ordinary Si–O bond in the vicinity of the interface of amorphous HfO₂ on amorphous SiO₂, 1.3 Å into the amorphous SiO2 from interface 1, total charge 0, reaction: among the atoms of Si-O + HCl, a step that breaks Cl-H and forms O-H and Si-Cl / HISS + transition-state theory with a kT/h prefactor (remark: one path at one site in one model; a more direct path may be much lower; more than one step, with one saddle converged; not checked against measurements) / log10 of the zero-point-corrected forward rate per second (at 125 °C) -22.3 / log10 of the zero-point-corrected forward rate per second (at 400 °C) -7.7
4H-silicon carbide, Cd atom occupying a Si lattice site (Cd_Si), 4H structure, defect on Si_h with net charge +1 and 3 unpaired electrons, carrier scattering not included, 1e20 defects per cm³ / PBEsol (partly with r2SCAN force constants) + T-matrix and Boltzmann transport (remark: the same calculation in r2SCAN missed its lab check on dopants that give free carriers; the defect's scattering is probably a little low; leaves out scattering by the defect's spin or reorientation; from a small supercell, whose images affect the defect strongly; sensitive to a small gap between the defect's levels) / lattice thermal conductivity at 300 K (perpendicular to c) 151 W/(m K) / lattice thermal conductivity at 300 K (along c) 135 W/(m K)
tetragonal TaAs (tantalum arsenide) (I4₁md, tetragonal), free-standing (001) slab, 2.93 nm thick,, 20 atomic planes, different top and bottom terminations (top: Ta), 300 K, current flow in the better-conducting in-plane ⟨100⟩ direction / RPBE on rescaled r2SCAN geometries (remark: not checked against measurements) / ballistic conductance per width 8.12 G₀/nm / ballistic conductance per cross-sectional area 0.213 ×10¹⁵ S/m² / ratio to the bulk's ballistic conductance per area 5.26 / ratio to the bulk's conductivity (at the same constant relaxation time) 3.81 / share of the ballistic conductance in the majority spin channel 48 %
an extra Ag atom in amorphous La2Si2O7, charge +2, Fermi level at mid-gap, mean over cells' lowest sites / PBEsol on r2SCAN geometries (remark: not checked against measurements; a learned potential made the glass; the glass settled further in some cells) / solution energy (against bulk Ag) 2.99 eV / solution energy (against a free Ag atom) -0.10 eV
Si(100) 2×1 with both atoms of every dimer bearing one F, etch step (*Si)2(*SiF)SiF + F(g) → (*Si)2SiF2 + *SiF• (F• breaking the Si-Si dimer bond; biaxially strained by +2%), simulation cell with a 1.23 nm² cross-section parallel to the surface / r2SCAN+rVV10 / length of the new Si-F bond in the product 1.61 Å
amorphous Ga-Zn oxide (Ga:Zn = 1:2), O atom (of a hydroxyl; neighbours Ga at 1.91 Å (which has 4 O), Zn at 2.02 Å (4 O); H at 0.984 Å; 0.98 Å from the defect) at interstitial H (charge +1; as a hydroxyl; nearest metals Ga at 2.5 Å, Zn at 2.5 Å, Zn at 2.8 Å, Ga at 3.0 Å and Zn at 3.3 Å) / HSE06 ΔSCF on r2SCAN geometries (remark: a learned potential made the glass; includes a lasting rearrangement of the glass; without the cell's charged background, about 0.2 eV higher per unit of positive charge) / core-level O 1s binding-energy shift (relative to its element's mean in the defect-free film) 1.42 eV
CH2CH2OH adsorbed on Mo(110) precovered with 2.3 (Cp) per nm², 1.75 nm² cell / rev-vdW-DF2 (remark: this method missed its lab check on clean surfaces; the clean surface was searched harder than the layer; the clean surface's cell may differ in width) / change in adsorption energy from the clean surface (positive if weaker) 0.33 eV
dissociation of adsorbed Ni(CH₂CHCH₂)₂ into Ni(CH₂CHCH₂)(CH₂CCH₂)* and H* on Ni-terminated δ-Ni₂Si(100) (lattice parameters b < a < c) bearing 4.8 I atoms per nm², 1.05 nm² of surface per periodic cell / RPBE//rev-vdW-DF2 (remark: close to its periodic image, so may depend on the cell's size; the barrier may be too high, as the path starts above the reactants' lowest state; the layer rearranges into a higher form than its reference, and a lower one may exist; the reactant is unbound in this method, so this means little) / activation barrier from the adsorbed reactant 1.98 eV
(101) face of alpha-cristobalite SiO₂ carrying 4.9 hydroxyls per square nanometre as single silanols, C atom (in C2H5Cl3W; bonded to 3 H and C) of the adsorbed product of the step O-WCl4* + BEt3 → O-WEtCl3* + BEt2Cl (earlier: WCl5 binds at O-H and loses Cl as HCl), adsorbed at an areal density of 0.61/nm² / r2SCAN ΔSCF on r2SCAN+rVV10 geometries (remark: not checked against measurements; the product may have lower forms) / core-level C 1s binding-energy shift (relative to C bonded to 3 H and C in gaseous BEt3) -0.06 eV / initial-state part of the C 1s shift (relative to C bonded to 3 H and C in gaseous BEt3) 0.84 eV / final-state (screening) part of the C 1s shift (relative to C bonded to 3 H and C in gaseous BEt3) -0.90 eV
vapor-phase protolysis MoO₂F₂ + (CH₃)₂NNH₂ -> MoO₂(CH₃N(CH₃)NH)F + HF / PBE0-D3(BJ)//ωB97X-D3(BJ) (remark: the same calculation in ωB97M-V missed its lab check on activation energies; the saddle lies below the separated products) / activation enthalpy at 298 K (from separated reactants, singlet path) -6.7 kJ/mol
cubic RhAl (rhodium aluminide) (Pm-3m, cubic), He bound to the Rh vacancy, He coordinated by 8 Al and 6 Rh / r2SCAN+rVV10 on rescaled r2SCAN geometries (remark: not checked against measurements) / binding energy of interstitial He to the vacancy (positive if they attract, without zero-point energy) 4.04 eV / binding energy of interstitial He to the vacancy (positive if they attract, with zero-point energy from r2SCAN) 4.07 eV
dissociation of adsorbed HCOOH into adsorbed CHOH and O on Ru(0001) with 1.9 preadsorbed Cp ligands per nm², 1.59 nm² of surface per periodic cell / rev-vdW-DF2 (remark: this method missed its lab check on clean surfaces' barriers; the clean surface's cell may differ in width) / energy of the transition state less that on the clean surface, both relative to the gas 0.21 eV
the gas-phase ligand exchange ScBr3 + GeH4 → ScHBr2 + GeH3Br / ωB97X-D3(BJ) / Sc-H distance (new bond in the first product) 1.78 Å / Sc-H Mayer bond order (new bond in the first product) 0.97 / Hirshfeld charge on the Sc in the first product 0.65 e / Ge-Br distance (new bond in the second product) 2.30 Å / Ge-Br Mayer bond order (new bond in the second product) 1.01 / Hirshfeld charge on the Ge in the second product 0.30 e
Ga-doped rocksalt ZnO with Ga on 4.17% of cation sites and charge-compensating cation vacancies on 2.08%, unstressed, disorder represented by a single Zn₄₅Ga₂O₄₈ quasirandom cell / LDA / lattice constant a 4.209 Å
cubic CoAl (cobalt aluminide) (Pm-3m, cubic), isolated [100] wire in vacuum, 2.11 nm in diameter,, 88 atoms per unit cell, composition Al₄₄Co₄₄ / PBEsol / mean change in bond length on relaxing from the ideal cut -0.3 % / largest distance between nuclei across the wire 20.3 Å
amorphous indium gallium oxide with an atomic In:Ga ratio of 1:5, O atom (of a hydroxyl; neighbours Ga at 1.87 Å (which has 4 O), Ga at 2.06 Å (5 O); H at 0.972 Å; 0.97 Å from the defect) at interstitial H (charge +1; as a hydroxyl; nearest metals Ga at 2.4 Å, Ga at 2.5 Å, Ga at 2.6 Å, Ga at 2.8 Å and Ga at 3.1 Å), smeared by 1 eV, energy axis anchored to the peak position measured for ZnO / LAK with a full core hole on r2SCAN geometries (remark: not checked against measurements; a learned potential made the glass; includes a lasting rearrangement of the glass) / peak cross-section of the O K-edge absorption (1st of 2 peaks) 1.41 Mb / peak cross-section of the O K-edge absorption (2nd of 2 peaks) 0.43 Mb